First-principles data

r2SCAN+rVV10 run on amorphous Ge22Sb13S44Se21 (remark: a learned potential made the glass) finished: clamped-ion relative permittivity = 5.85, ε_static = 9.59
r2SCAN+rVV10 run on amorphous silicon phosphorus potassium oxide (P/(Si+P+K) = 0.3, K/(Si+P+K) = 0.15) (remark: a learned potential made the glass; the cells have voids) finished: clamped-ion relative permittivity = 2.17, ε_static = 4.81